Relaxed structures from a DFT study of Mo substituting for Ir at the Σ5 (310)[001] symmetric tilt grain boundary in CsCl-type IrAl

They can include metastable forms and reference structures, such as a clean host or a free molecule. Learned potentials proposed many of the starting structures, and made any amorphous part.

A slab (Al78Ir77Mo), relaxed in r2SCAN with the first 24 atoms held:
156
Lattice="8.9808 0 0 0 9.4666 0 0 0 38.58" pbc="T T F"
Al 1.499 7.913 16.852
Al 4.492 7.913 16.852
Al 7.486 7.913 16.852
Al 1.499 1.309 17.515
Al 4.492 1.309 17.515
Al 7.486 1.309 17.515
Ir 0.002 5.98 17.542
Ir 2.995 5.98 17.542
Ir 5.989 5.98 17.542
Al 1.499 4.112 18.808
Al 4.492 4.112 18.808
Al 7.486 4.112 18.808
Ir 0.002 9.014 18.815
Ir 2.995 9.014 18.815
Ir 5.989 9.014 18.815
Al 1.499 1.297 20.113
Al 4.492 1.297 20.113
Al 7.486 1.297 20.113
Ir 0.002 5.979 20.097
Ir 2.995 5.979 20.097
Ir 5.989 5.979 20.097
Al 1.499 7.908 20.777
Al 4.492 7.908 20.777
Al 7.486 7.908 20.777
Al 1.501 5.066 6.492
Al 4.495 5.066 6.492
Al 7.488 5.066 6.492
Ir 0.006 3.241 7.347
Ir 2.999 3.241 7.347
Ir 5.993 3.241 7.347
Al 1.501 1.297 8.039
Al 4.494 1.297 8.039
Al 7.488 1.297 8.039
Ir 0.003 6.147 8.194
Ir 2.997 6.147 8.193
Ir 5.991 6.147 8.193
Al 1.501 4.261 9.111
Al 4.494 4.261 9.111
Al 7.488 4.261 9.111
Ir 0.002 8.995 9.117
Ir 2.995 8.995 9.116
Ir 5.989 8.995 9.117
Al 1.5 7.113 9.979
Al 4.493 7.113 9.979
Al 7.487 7.113 9.979
Ir 0.004 2.336 10.099
Ir 2.997 2.336 10.099
Ir 5.991 2.336 10.099
Al 1.5 0.414 10.932
Al 4.493 0.414 10.932
Al 7.487 0.414 10.932
Ir 0.003 5.187 11.029
Ir 2.997 5.187 11.029
Ir 5.991 5.187 11.029
Al 1.5 3.264 11.93
Al 4.493 3.264 11.93
Al 7.487 3.264 11.93
Ir 0.003 7.99 11.966
Ir 2.996 7.99 11.966
Ir 5.99 7.99 11.966
Ir 0.003 1.347 12.908
Ir 2.996 1.347 12.908
Ir 5.99 1.347 12.908
Al 1.5 6.108 12.905
Al 4.493 6.108 12.905
Al 7.487 6.108 12.905
Ir 0.003 4.191 13.835
Ir 2.996 4.191 13.835
Ir 5.99 4.191 13.835
Al 1.499 8.907 13.831
Al 4.493 8.907 13.831
Al 7.486 8.907 13.831
Al 1.499 2.299 14.801
Al 4.493 2.299 14.801
Al 7.486 2.299 14.801
Ir 0.002 7.036 14.796
Ir 2.996 7.036 14.796
Ir 5.989 7.036 14.796
Ir 0.002 0.339 15.744
Ir 2.996 0.339 15.744
Ir 5.989 0.339 15.744
Al 1.499 5.124 15.734
Al 4.493 5.124 15.734
Al 7.486 5.124 15.734
Ir 0.003 3.208 16.718
Ir 2.997 3.208 16.715
Ir 5.989 3.208 16.715
Ir 0.002 3.205 20.917
Ir 2.993 3.202 20.904
Ir 5.992 3.202 20.904
Ir 0.002 0.332 21.894
Ir 2.995 0.33 21.889
Ir 5.989 0.33 21.889
Al 1.498 5.121 21.896
Al 4.492 5.119 21.892
Al 7.486 5.121 21.895
Al 1.498 2.294 22.813
Al 4.492 2.294 22.808
Al 7.487 2.294 22.813
Ir 0.002 7.029 22.856
Ir 2.993 7.029 22.851
Ir 5.991 7.029 22.851
Ir 0.002 4.19 23.814
Ir 2.994 4.183 23.787
Ir 5.991 4.183 23.787
Al 1.499 8.891 23.806
Al 4.492 8.889 23.805
Al 7.486 8.891 23.806
Ir 0.002 1.348 24.72
Ir 2.994 1.344 24.707
Ir 5.991 1.344 24.706
Al 1.497 6.098 24.737
Al 4.492 6.104 24.716
Al 7.487 6.098 24.737
Al 1.5 3.26 25.685
Al 4.493 3.258 25.671
Al 7.485 3.26 25.684
Ir 0.002 7.98 25.703
Ir 2.992 7.977 25.702
Ir 5.992 7.978 25.701
Al 4.493 0.407 26.635
Ir 3.01 5.155 26.592
Ir 5.975 5.156 26.591
Al 1.497 0.412 26.652
Al 7.489 0.412 26.652
Ir 0.002 5.17 26.652
Ir 3.005 2.328 27.526
Ir 5.981 2.327 27.525
Ir 0.002 2.324 27.559
Al 1.476 7.033 27.68
Al 4.492 7.044 27.653
Al 7.51 7.034 27.679
Al 1.566 4.238 28.506
Al 7.42 4.237 28.506
Ir 0.003 8.937 28.509
Ir 3.001 8.968 28.492
Ir 5.987 8.969 28.491
Al 4.493 4.313 28.605
Al 1.514 1.411 29.471
Al 4.494 1.432 29.467
Al 7.472 1.412 29.472
Ir 2.964 6.18 29.458
Ir 6.023 6.181 29.457
Mo 0 5.891 29.805
Ir 2.994 3.324 30.369
Ir 5.993 3.325 30.37
Ir 0.005 3.409 30.362
Al 4.493 7.925 30.557
Al 1.55 7.975 30.562
Al 7.436 7.977 30.56
Ir 0.004 0.432 31.249
Ir 3.016 0.441 31.248
Ir 5.971 0.441 31.248
Al 1.496 2.248 32.072
Al 7.492 2.248 32.072
Al 4.493 2.286 32.09

A slab (Al78Ir77Mo), relaxed in r2SCAN with the first 24 atoms held:
156
Lattice="8.9808 0 0 0 9.4666 0 0 0 38.58" pbc="T T F"
Al 1.499 7.913 16.852
Al 4.492 7.913 16.852
Al 7.486 7.913 16.852
Al 1.499 1.309 17.515
Al 4.492 1.309 17.515
Al 7.486 1.309 17.515
Ir 0.002 5.98 17.542
Ir 2.995 5.98 17.542
Ir 5.989 5.98 17.542
Al 1.499 4.112 18.808
Al 4.492 4.112 18.808
Al 7.486 4.112 18.808
Ir 0.002 9.014 18.815
Ir 2.995 9.014 18.815
Ir 5.989 9.014 18.815
Al 1.499 1.297 20.113
Al 4.492 1.297 20.113
Al 7.486 1.297 20.113
Ir 0.002 5.979 20.097
Ir 2.995 5.979 20.097
Ir 5.989 5.979 20.097
Al 1.499 7.908 20.777
Al 4.492 7.908 20.777
Al 7.486 7.908 20.777
Al 1.501 5.066 6.491
Al 4.495 5.066 6.491
Al 7.488 5.067 6.491
Ir 0.005 3.242 7.345
Ir 2.999 3.242 7.345
Ir 5.993 3.242 7.345
Al 1.5 1.298 8.038
Al 4.494 1.298 8.038
Al 7.488 1.298 8.037
Ir 0.003 6.148 8.192
Ir 2.997 6.148 8.191
Ir 5.991 6.148 8.191
Al 1.5 4.262 9.11
Al 4.494 4.262 9.11
Al 7.488 4.262 9.11
Ir 0.002 8.996 9.115
Ir 2.995 8.996 9.115
Ir 5.989 8.996 9.115
Al 1.5 7.114 9.977
Al 4.493 7.114 9.977
Al 7.487 7.114 9.977
Ir 0.003 2.337 10.098
Ir 2.997 2.337 10.098
Ir 5.991 2.337 10.098
Al 1.5 0.415 10.931
Al 4.493 0.415 10.931
Al 7.487 0.415 10.931
Ir 0.003 5.188 11.028
Ir 2.997 5.188 11.028
Ir 5.99 5.188 11.028
Al 1.5 3.264 11.93
Al 4.493 3.264 11.93
Al 7.487 3.264 11.93
Ir 0.003 7.991 11.965
Ir 2.996 7.991 11.965
Ir 5.99 7.991 11.965
Ir 0.002 1.347 12.907
Ir 2.996 1.347 12.908
Ir 5.99 1.347 12.908
Al 1.499 6.108 12.904
Al 4.493 6.108 12.904
Al 7.487 6.108 12.904
Ir 0.002 4.191 13.834
Ir 2.996 4.191 13.834
Ir 5.99 4.191 13.834
Al 1.499 8.907 13.83
Al 4.493 8.907 13.831
Al 7.486 8.907 13.83
Al 1.499 2.3 14.801
Al 4.493 2.3 14.801
Al 7.486 2.3 14.801
Ir 0.002 7.036 14.795
Ir 2.996 7.036 14.795
Ir 5.989 7.036 14.795
Ir 0.002 0.339 15.743
Ir 2.996 0.339 15.744
Ir 5.989 0.339 15.744
Al 1.499 5.124 15.733
Al 4.493 5.124 15.734
Al 7.486 5.124 15.734
Ir 0.003 3.208 16.716
Ir 2.996 3.208 16.715
Ir 5.99 3.208 16.716
Ir 0.002 3.203 20.907
Ir 2.995 3.202 20.904
Ir 5.989 3.202 20.904
Ir 0.002 0.33 21.89
Ir 2.995 0.33 21.89
Ir 5.989 0.33 21.89
Al 1.499 5.12 21.895
Al 4.492 5.12 21.894
Al 7.486 5.121 21.895
Al 1.499 2.294 22.811
Al 4.493 2.292 22.811
Al 7.487 2.294 22.811
Ir 0.002 7.029 22.856
Ir 2.996 7.029 22.854
Ir 5.989 7.029 22.854
Ir 0.002 4.183 23.794
Ir 2.996 4.181 23.786
Ir 5.989 4.181 23.786
Al 1.497 8.889 23.808
Al 4.493 8.889 23.807
Al 7.488 8.889 23.808
Ir 0.003 1.342 24.708
Ir 2.994 1.342 24.708
Ir 5.991 1.342 24.708
Al 1.498 6.098 24.734
Al 4.493 6.097 24.732
Al 7.487 6.098 24.734
Al 1.501 3.259 25.678
Al 4.493 3.256 25.678
Al 7.485 3.259 25.678
Ir 0.003 7.981 25.716
Ir 2.994 7.982 25.704
Ir 5.991 7.982 25.705
Al 4.493 0.42 26.645
Ir 2.994 5.147 26.598
Ir 5.993 5.146 26.597
Ir 0.003 5.155 26.614
Al 1.491 0.414 26.66
Al 7.496 0.413 26.661
Ir 0.003 2.342 27.52
Ir 2.994 2.333 27.531
Ir 5.994 2.333 27.531
Al 4.493 7.041 27.643
Al 1.499 7.044 27.666
Al 7.488 7.043 27.666
Ir 3.004 8.967 28.5
Ir 5.983 8.967 28.5
Al 1.502 4.279 28.593
Al 4.493 4.261 28.559
Al 7.486 4.279 28.593
Ir 0.003 8.99 28.552
Al 1.488 1.425 29.473
Al 4.494 1.402 29.469
Al 7.499 1.426 29.474
Ir 0.004 6.149 29.474
Ir 3.023 6.143 29.457
Ir 5.962 6.143 29.455
Ir 0.004 3.28 30.358
Ir 3.016 3.293 30.356
Ir 5.972 3.296 30.357
Al 1.563 7.855 30.537
Al 7.423 7.856 30.528
Al 4.494 7.948 30.566
Ir 2.927 0.411 31.241
Ir 6.063 0.41 31.242
Mo 0.003 0.296 31.475
Al 4.494 2.181 32.071
Al 1.506 2.318 32.099
Al 7.484 2.319 32.099

A slab (Al78Ir77Mo), relaxed in r2SCAN with the first 24 atoms held:
156
Lattice="8.9808 0 0 0 9.4666 0 0 0 38.58" pbc="T T F"
Al 1.499 7.913 16.852
Al 4.492 7.913 16.852
Al 7.486 7.913 16.852
Al 1.499 1.309 17.515
Al 4.492 1.309 17.515
Al 7.486 1.309 17.515
Ir 0.002 5.98 17.542
Ir 2.995 5.98 17.542
Ir 5.989 5.98 17.542
Al 1.499 4.112 18.808
Al 4.492 4.112 18.808
Al 7.486 4.112 18.808
Ir 0.002 9.014 18.815
Ir 2.995 9.014 18.815
Ir 5.989 9.014 18.815
Al 1.499 1.297 20.113
Al 4.492 1.297 20.113
Al 7.486 1.297 20.113
Ir 0.002 5.979 20.097
Ir 2.995 5.979 20.097
Ir 5.989 5.979 20.097
Al 1.499 7.908 20.777
Al 4.492 7.908 20.777
Al 7.486 7.908 20.777
Al 1.501 5.066 6.49
Al 4.495 5.066 6.49
Al 7.488 5.066 6.491
Ir 0.005 3.242 7.345
Ir 2.999 3.242 7.345
Ir 5.993 3.242 7.345
Al 1.5 1.298 8.037
Al 4.494 1.298 8.037
Al 7.488 1.298 8.037
Ir 0.003 6.148 8.191
Ir 2.997 6.148 8.191
Ir 5.991 6.148 8.191
Al 1.5 4.261 9.11
Al 4.494 4.261 9.11
Al 7.488 4.261 9.11
Ir 0.002 8.996 9.115
Ir 2.995 8.996 9.115
Ir 5.989 8.996 9.115
Al 1.5 7.114 9.977
Al 4.493 7.114 9.977
Al 7.487 7.114 9.977
Ir 0.003 2.337 10.098
Ir 2.997 2.337 10.098
Ir 5.991 2.337 10.098
Al 1.5 0.415 10.931
Al 4.493 0.415 10.931
Al 7.487 0.415 10.931
Ir 0.003 5.187 11.028
Ir 2.997 5.188 11.027
Ir 5.99 5.188 11.027
Al 1.5 3.264 11.929
Al 4.493 3.264 11.929
Al 7.487 3.264 11.929
Ir 0.003 7.991 11.965
Ir 2.996 7.991 11.965
Ir 5.99 7.991 11.965
Ir 0.002 1.347 12.907
Ir 2.996 1.347 12.907
Ir 5.99 1.347 12.907
Al 1.499 6.108 12.904
Al 4.493 6.109 12.904
Al 7.487 6.108 12.904
Ir 0.003 4.191 13.834
Ir 2.996 4.192 13.833
Ir 5.99 4.192 13.834
Al 1.499 8.907 13.83
Al 4.493 8.907 13.83
Al 7.486 8.907 13.83
Al 1.499 2.3 14.801
Al 4.493 2.3 14.8
Al 7.486 2.3 14.801
Ir 0.002 7.036 14.795
Ir 2.996 7.036 14.795
Ir 5.989 7.036 14.795
Ir 0.002 0.339 15.743
Ir 2.996 0.339 15.743
Ir 5.989 0.339 15.743
Al 1.499 5.124 15.733
Al 4.493 5.124 15.733
Al 7.486 5.124 15.734
Ir 0.003 3.208 16.717
Ir 2.997 3.208 16.715
Ir 5.989 3.208 16.715
Ir 0.002 3.204 20.911
Ir 2.994 3.203 20.904
Ir 5.991 3.202 20.904
Ir 0.002 0.336 21.899
Ir 2.995 0.333 21.892
Ir 5.99 0.333 21.892
Al 1.498 5.122 21.896
Al 4.492 5.12 21.894
Al 7.486 5.122 21.896
Al 1.498 2.297 22.814
Al 4.493 2.296 22.81
Al 7.487 2.297 22.814
Ir 0.002 7.032 22.854
Ir 2.995 7.032 22.851
Ir 5.99 7.032 22.851
Ir 0.002 4.187 23.802
Ir 2.995 4.184 23.788
Ir 5.99 4.184 23.788
Al 1.498 8.894 23.81
Al 4.493 8.893 23.806
Al 7.487 8.894 23.81
Ir 2.995 1.348 24.713
Ir 5.991 1.348 24.713
Ir 0.002 1.357 24.732
Al 1.5 6.104 24.731
Al 4.493 6.106 24.72
Al 7.485 6.104 24.731
Al 1.5 3.262 25.69
Al 4.493 3.258 25.678
Al 7.486 3.262 25.689
Ir 0.002 7.988 25.705
Ir 2.996 7.981 25.702
Ir 5.989 7.981 25.702
Al 4.493 0.405 26.646
Ir 0.002 5.177 26.612
Ir 3.007 5.154 26.596
Ir 5.979 5.154 26.596
Al 1.497 0.426 26.655
Al 7.489 0.426 26.655
Ir 3.011 2.326 27.537
Ir 5.975 2.326 27.537
Ir 0.002 2.362 27.592
Al 1.505 7.042 27.665
Al 4.493 7.037 27.667
Al 7.481 7.041 27.665
Al 1.561 4.265 28.509
Al 7.426 4.264 28.509
Ir 0.003 8.957 28.49
Ir 2.994 8.961 28.498
Ir 5.994 8.961 28.497
Al 4.493 4.276 28.63
Al 1.483 1.421 29.481
Al 4.494 1.398 29.474
Al 7.503 1.422 29.481
Ir 0.003 6.071 29.53
Ir 2.992 6.16 29.485
Ir 5.993 6.16 29.485
Ir 2.95 3.273 30.365
Ir 6.035 3.277 30.367
Mo 0.005 3.725 30.524
Al 1.485 7.923 30.551
Al 4.494 7.919 30.569
Al 7.501 7.923 30.552
Ir 0.004 0.429 31.24
Ir 2.989 0.403 31.243
Ir 6 0.405 31.241
Al 1.502 2.208 32.134
Al 4.493 2.226 32.07
Al 7.486 2.21 32.132

A slab (Al78Ir77Mo, net moment 2.7 μB), relaxed in r2SCAN with the first 24 atoms held:
156
Lattice="8.9808 0 0 0 9.4666 0 0 0 38.58" pbc="T T F"
Al 1.499 7.913 16.852
Al 4.492 7.913 16.852
Al 7.486 7.913 16.852
Al 1.499 1.309 17.515
Al 4.492 1.309 17.515
Al 7.486 1.309 17.515
Ir 0.002 5.98 17.542
Ir 2.995 5.98 17.542
Ir 5.989 5.98 17.542
Al 1.499 4.112 18.808
Al 4.492 4.112 18.808
Al 7.486 4.112 18.808
Ir 0.002 9.014 18.815
Ir 2.995 9.014 18.815
Ir 5.989 9.014 18.815
Al 1.499 1.297 20.113
Al 4.492 1.297 20.113
Al 7.486 1.297 20.113
Ir 0.002 5.979 20.097
Ir 2.995 5.979 20.097
Ir 5.989 5.979 20.097
Al 1.499 7.908 20.777
Al 4.492 7.908 20.777
Al 7.486 7.908 20.777
Al 1.501 5.065 6.49
Al 4.495 5.065 6.49
Al 7.488 5.065 6.49
Ir 0.005 3.241 7.345
Ir 2.999 3.241 7.345
Ir 5.993 3.241 7.345
Al 1.5 1.297 8.037
Al 4.494 1.297 8.037
Al 7.488 1.297 8.037
Ir 0.004 6.147 8.191
Ir 2.997 6.147 8.191
Ir 5.991 6.147 8.191
Al 1.5 4.261 9.109
Al 4.494 4.261 9.109
Al 7.488 4.261 9.109
Ir 0.002 8.995 9.114
Ir 2.995 8.995 9.115
Ir 5.989 8.995 9.115
Al 1.5 7.113 9.977
Al 4.493 7.113 9.977
Al 7.487 7.113 9.977
Ir 0.004 2.336 10.098
Ir 2.997 2.336 10.098
Ir 5.991 2.336 10.098
Al 1.5 0.414 10.931
Al 4.493 0.414 10.931
Al 7.487 0.414 10.931
Ir 0.003 5.187 11.027
Ir 2.997 5.187 11.027
Ir 5.99 5.187 11.027
Al 1.5 3.264 11.929
Al 4.493 3.264 11.929
Al 7.487 3.264 11.929
Ir 0.003 7.99 11.965
Ir 2.996 7.99 11.965
Ir 5.99 7.99 11.965
Ir 0.003 1.347 12.907
Ir 2.996 1.346 12.907
Ir 5.99 1.346 12.907
Al 1.499 6.108 12.904
Al 4.493 6.108 12.904
Al 7.487 6.108 12.904
Ir 0.003 4.191 13.834
Ir 2.996 4.191 13.834
Ir 5.99 4.191 13.834
Al 1.499 8.906 13.83
Al 4.493 8.906 13.83
Al 7.486 8.906 13.83
Al 1.499 2.299 14.8
Al 4.493 2.299 14.801
Al 7.487 2.299 14.801
Ir 0.002 7.036 14.795
Ir 2.996 7.036 14.795
Ir 5.989 7.036 14.795
Ir 0.002 0.339 15.743
Ir 2.996 0.338 15.743
Ir 5.989 0.338 15.744
Al 1.499 5.124 15.733
Al 4.493 5.124 15.734
Al 7.486 5.124 15.734
Ir 0.003 3.208 16.716
Ir 2.996 3.208 16.715
Ir 5.989 3.208 16.715
Ir 0.002 3.203 20.906
Ir 2.995 3.203 20.904
Ir 5.99 3.203 20.903
Ir 0.002 0.332 21.892
Ir 2.995 0.331 21.89
Ir 5.989 0.331 21.89
Al 1.499 5.121 21.895
Al 4.492 5.121 21.895
Al 7.486 5.121 21.895
Al 1.498 2.295 22.811
Al 4.493 2.294 22.811
Al 7.486 2.295 22.811
Ir 0.002 7.031 22.856
Ir 2.995 7.031 22.855
Ir 5.989 7.031 22.855
Ir 0.002 4.185 23.794
Ir 2.994 4.184 23.785
Ir 5.99 4.183 23.785
Al 1.497 8.891 23.809
Al 4.493 8.892 23.807
Al 7.487 8.891 23.809
Ir 0.002 1.345 24.714
Ir 2.993 1.345 24.708
Ir 5.992 1.345 24.709
Al 1.497 6.1 24.733
Al 4.493 6.099 24.733
Al 7.488 6.101 24.733
Al 1.498 3.262 25.68
Al 4.493 3.262 25.672
Al 7.487 3.262 25.68
Ir 0.002 7.984 25.719
Ir 2.993 7.985 25.706
Ir 5.992 7.985 25.706
Al 4.493 0.426 26.643
Ir 2.99 5.15 26.596
Ir 5.996 5.15 26.595
Ir 0.002 5.158 26.618
Al 1.487 0.415 26.665
Al 7.499 0.415 26.666
Ir 0.003 2.347 27.533
Ir 2.995 2.339 27.528
Ir 5.991 2.339 27.528
Al 4.493 7.045 27.636
Al 1.496 7.047 27.669
Al 7.49 7.047 27.669
Al 4.493 4.265 28.535
Ir 3.004 8.972 28.501
Ir 5.981 8.972 28.501
Al 1.485 4.288 28.606
Al 7.5 4.288 28.606
Ir 0.003 8.997 28.579
Ir 5.955 6.141 29.45
Al 1.52 1.44 29.463
Al 4.493 1.405 29.476
Al 7.466 1.441 29.464
Ir 3.03 6.141 29.451
Ir 0.003 6.172 29.489
Ir 3.028 3.315 30.349
Ir 0.003 3.249 30.389
Ir 5.958 3.317 30.35
Al 1.605 7.846 30.534
Al 7.381 7.848 30.53
Al 4.493 7.948 30.573
Ir 2.928 0.429 31.254
Ir 6.058 0.429 31.254
Mo 0.004 0.348 31.435
Al 4.493 2.215 32.087
Al 1.573 2.385 32.12
Al 7.414 2.384 32.121
